Simulation summary

[r2SCAN+rVV10] amorphous SiO2 slab bearing 4.1 OH per square nanometer of surface, band of the N-C stretch of CH2 bonded to C and N (mixed with the N-C stretch of CH3 bonded to N; the highest in wavenumber of 3 such; one mode per cell) at the reacting site before the step O-H* + O-Hf(NEtMe)3* → (O)2Hf(NEtMe)2* + HNEtMe (earlier: Hf(NEtMe)4 binds at O-H and loses NEtMe as HNEtMe), cell covering 1.5 square nanometres (remark: one small patch, and a learned potential made the glass): mean length of the stretching bonds = 1.458 Å, Cartesian force constant between the bond's two atoms (along the bond) = 18.5 eV/Å², share of the named motion in the band = 29 %
[PBEsol] Hf diffusion along the (10-11)[1-210] symmetric tilt grain boundary in hcp Ru (remark: the same calculation in r2SCAN missed its lab check): activation energy including any defect formation (along [1-210]) = 3.97 eV, activation energy including any defect formation (along [10-1-2]) = 4.84 eV, activation energy in the easiest direction minus the bulk's = -1.15 eV, activation energy in the easiest direction minus the bulk's, plus the segregation energy = -1.71 eV